Simulation summary

When CdO [Pmmn, No. 59] is calculated with r2SCAN, the length of lattice vector a is 3.745 Å, the lattice constant b is 11.39 Å and the c-axis lattice parameter is 4.928 Å.
When RbMo3S3 [P63/m] is calculated with r2SCAN, the length of lattice vector a is 9.100 Å and the c-axis lattice parameter is 4.425 Å. In the lab, it shows a = 8.96 Å.
When In2Al2PAs3 [P-4m2, No. 115] is calculated with HSE06, the length of lattice vector a is 4.128 Å and the c-axis lattice parameter is 11.69 Å.
We ran r2SCAN on In at the Au position (In_Au) (site 2 of 2) in TaAu4 [C2/m, No. 12] (1/24 substitution) and found that its length of lattice vector a is 8.908 Å, its lattice constant b is 4.284 Å, its c-axis lattice parameter is 6.246 Å, its average distance from the impurity site to the 12 nearest atoms is 2.941 Å and its lattice volume change on a per-atom basis is 0.931 %.
When HfNbCr4 [F-43m, No. 216] is calculated with r2SCAN, the length of lattice vector a is 6.982 Å.
When Mo substituting for Ta in SbTaO4 [Pnna] (1 in 8) is calculated with r2SCAN, the length of lattice vector a is 5.536 Å, the lattice constant b is 11.88 Å, the c-axis lattice parameter is 4.944 Å, the average distance from the impurity site to the 6 nearest atoms is 1.979 Å and the lattice volume change on a per-atom basis is -0.982 %.
We ran r2SCAN on N at the O position (N_O) (site 1 of 3) in Ga2Al3O8 [C2/m, No. 12] (1/16 substitution) and found that its length of lattice vector a is 9.858 Å, its lattice constant b is 5.735 Å, its c-axis lattice parameter is 4.865 Å, its average distance from the impurity site to the 4 nearest atoms is 1.988 Å and its lattice volume change on a per-atom basis is 1.137 %.
We ran r2SCAN on Sb at the W position (Sb_W) in Ta2WN3 [P3, No. 143] (1/6 substitution) and found that its length of lattice vector a is 5.202 Å, its c-axis lattice parameter is 2.930 Å, its average distance from the impurity site to the 6 nearest atoms is 2.312 Å and its lattice volume change on a per-atom basis is 2.272 %.
We ran r2SCAN on SnGe4O9 [C2, No. 5] and found that its length of lattice vector a is 7.382 Å, its lattice constant b is 11.50 Å and its c-axis lattice parameter is 4.661 Å.
We ran r2SCAN on As at the Si position (As_Si) (site 8 of 10) in SnSi5 [P1, No. 1] (1/30 substitution) and found that its length of lattice vector a is 3.986 Å, its lattice constant b is 7.993 Å, its c-axis lattice parameter is 8.878 Å, its average distance from the impurity site to the 4 nearest atoms is 2.467 Å and its lattice volume change on a per-atom basis is 0.174 %.
When P at the Te position (P_Te) (next to 3 Hf) in Hf2TaSe4Te2 [P3m1, No. 156] (1/8 substitution) is calculated with r2SCAN+D3(BJ), the length of lattice vector a is 3.713 Å, the c-axis lattice parameter is 19.23 Å, the average distance from the impurity site to the 3 nearest atoms is 2.525 Å and the lattice volume change on a per-atom basis is -1.325 %.
When Bi at the Ti position (Bi_Ti) in ilmenite NiTiO3 (doped with 25% bismuth) is calculated with PBEsol (remark: not the ground state), the length of lattice vector a is 5.116 Å, the c-axis lattice parameter is 13.63 Å, the average distance from the impurity site to the 6 nearest atoms is 2.345 Å and the lattice volume change on a per-atom basis is 5.200 %.
We ran r2SCAN on TaAl [P63/mmc, No. 194] and found that its length of lattice vector a is 2.923 Å, its c-axis lattice parameter is 9.216 Å, its ρ_calc is 10.13 g/cm³, its mean nearest-neighbour (NN) spacing is 2.856 Å and its closest atom–atom distance is 2.856 Å.
We ran r2SCAN on Hf3SnN2 [P63/mmc, No. 194] and found that its length of lattice vector a is 3.197 Å and its c-axis lattice parameter is 20.14 Å.
We ran r2SCAN on In at the Bi position (In_Bi) in Ba4ScBi3O12 [Im-3m, No. 229] (1/6 substitution) and found that its length of lattice vector a is 8.508 Å, its average distance from the impurity site to the 6 nearest atoms is 2.160 Å and its lattice volume change on a per-atom basis is -2.184 %.
When Ag at the Sn position (Ag_Sn) in ilmenite-type ZnSnO3 [R-3, No. 148] (1/8 substitution) is calculated with r2SCAN, the length of lattice vector a is 5.294 Å, the c-axis lattice parameter is 14.06 Å, the average distance from the impurity site to the 6 nearest atoms is 2.113 Å and the lattice volume change on a per-atom basis is -0.240 %.